Task: estimate the PBEsol result for N-doped Pca2₁ HfO<sub>2</sub> with N substituting on 3.12% of the anion sublattice and compensating O vacancies on 1.56% of O sites ((001) film strained -2% biaxially, Hf<sub>32</sub>O<sub>61</sub>N<sub>2</sub> model cell, polarization reversed uniformly by way of the tetragonal structure) (remark: the same calculation in r2SCAN+rVV10 missed its lab check; real films switch at far lower fields).
Answer: E<sub>c</sub> (intrinsic, max. path slope, forward) 16.3 MV/cm and intrinsic E<sub>c</sub> from the steepest slope of the path (backward) 13.2 MV/cm

Task: estimate the PBE0-D3(BJ)//ωB97X-D3(BJ) result for the gas-phase dissociative electron attachment e⁻ + TePh2 → TePh⁻ + Ph (remark: not checked against measurements).
Answer: thermodynamic energy threshold E<sub>thr</sub> at 0 K 0.60 eV